{"formula": "Sn4GeS5Se5", "sg": "Cm, No. 8", "case": "nanosheet, 1 layer thick", "xc": "HISS+SOC", "remark": "doubtful", "CBM depth below vacuum [eV]": 5.44}
{"formula": "Ca2ZnNAs(100) surface", "sg": "P21/m, No. 11", "case": "d_slab = 6.3 Å", "xc": "GGA-PBEsol", "ionization potential (IP) [eV]": 2.36}
{"formula": "YRh2As2(100) surface", "sg": "P4/nmm, No. 129", "case": "d_slab = 6.2 Å", "xc": "r²SCAN", "work function φ [eV]": 4.22}
{"formula": "Ba4Zn2In(10-11) surface", "sg": "R-3m, No. 166", "case": "d_slab = 9.8 Å", "xc": "r²SCAN", "density of states within about 0.2 eV of the Fermi energy [states/eV per atom]": 0.805}
{"formula": "HfZrTiS6", "sg": "Cm, No. 8", "xc": "r²SCAN+D3(BJ)", "atomic volume [Å^3/atom]": 21.4}
{"formula": "YScO3", "sg": "Pnma", "case": "Nb substituting for Y, 25% Nb", "xc": "r²SCAN", "remark": "doubtful: two programs disagree under PBEsol", "largest on-site spin moment [μ_B]": 1.133}
{"formula": "La2Rh3AuSb4", "sg": "P-4m2, No. 115", "case": "Rh_Sb[0] defect (site 3 of 3), cell size N_atoms = 30", "xc": "HSE", "density of states within about 0.4 eV of the Fermi energy [states/eV per atom]": 0.433}
{"formula": "IrNiGe2(010) surface", "sg": "Pmc21, No. 26", "case": "d_slab = 11.9 Å", "xc": "optB86b-vdW", "work function φ [eV]": 4.95}
{"formula": "BaOsTeO6", "sg": "P312, No. 149", "xc": "r²SCAN", "largest on-site spin moment [μ_B]": 1.556}
{"formula": "NaAg2AsO4", "sg": "I-42m, No. 121", "xc": "GGA-PBEsol", "remark": "doubtful", "harmonic average of the effective mass of holes over crystal directions [m_e]": 2.894}
{"formula": "Rh3Co3Ru2", "sg": "P2/m, No. 10", "xc": "SevenNet-0 (machine-learned potential)", "bulk modulus B [GPa]": 244}
{"formula": "La2Cu2Al5Ga", "sg": "Amm2", "xc": "GGA-PBEsol", "calculated band gap [eV]": 0.00}
{"formula": "Zr3Nb2CN4", "sg": "Cm", "xc": "HISS", "density of states within about 0.4 eV of the Fermi energy [states/eV per atom]": 0.283}
{"formula": "ordered NiTe0.5Se1.5", "sg": "R-3m, No. 166", "xc": "rVV10", "lowest Γ-point phonon frequency excluding acoustic modes (imaginary reported as negative) [cm⁻¹]": 72.86}
{"formula": "La2GeI2", "sg": "P-3m1, No. 164", "case": "nanosheet, 1 layer thick", "xc": "HISS", "CBM depth below vacuum [eV]": 4.47}
{"formula": "RbHgTlCl6(11-20) surface", "sg": "P312, No. 149", "case": "d_slab = 10.2 Å", "xc": "HISS", "calculated band gap [eV]": 3.94}